{"compound": "cubic Mn2FeGe", "space_group": "F-43m", "method": "rMGGAC", "remark": "doubtful", "net spin moment [μ_B/atom]": 0.44}
{"compound": "GdRbS2", "space_group": "R-3m", "method": "LDA+U", "net spin moment [μ_B/atom]": 1.75}
{"compound": "monoclinic CoCu5", "space_group": "P2/m", "method": "r²SCAN", "net spin moment [μ_B/atom]": 0.31}
{"compound": "tetragonal LaCo2Ag", "space_group": "P4/mmm", "method": "r²SCAN", "remark": "doubtful: the cells may be in different spin or electronic states, so their differences needn't come from the stated change", "net spin moment [μ_B/atom]": 0.38}
{"compound": "trigonal CrTiSi3C5", "space_group": "P3m1", "method": "LDA", "net spin moment [μ_B/atom]": 0.20}
{"compound": "orthorhombic MnRu2Bi", "space_group": "Immm", "method": "r²SCAN", "net spin moment [μ_B/atom]": 1.04}
{"compound": "tetragonal FeNi3", "space_group": "P4/mmm", "method": "r2SCAN-L", "remark": "not the ground state", "net spin moment [μ_B/atom]": 0.14, "lab value": "FeNi3 (Cu3Au type, Pm-3m): saturation moment per atom 1.2 μB (0 K, ordered state)"}
{"compound": "rhombohedral CaReF6", "space_group": "R-3", "system": "biaxial ε∥ = +1%, (11-20) plane", "method": "LDA", "net spin moment [μ_B/atom]": 0.38}
{"compound": "tetragonal Rb2MnGeS4", "space_group": "I-42m", "system": "using the Rb2MnSnS4 cell parameters", "method": "HSE06", "net spin moment [μ_B/atom]": 0.00}
{"compound": "rhombohedral Zr2FeAl3", "space_group": "R-3m", "method": "LDA+SOC", "net spin moment [μ_B/atom]": 0.20}
{"compound": "trigonal K2BaMnBr6", "space_group": "P-3m1", "method": "B1WC", "net spin moment [μ_B/atom]": 0.50}
{"compound": "rhombohedral NaGdSe2", "space_group": "R-3m", "system": "-2.4% biaxial strain parallel to (0001), zero out-of-plane strain", "method": "HSE06", "net spin moment [μ_B/atom]": 1.75}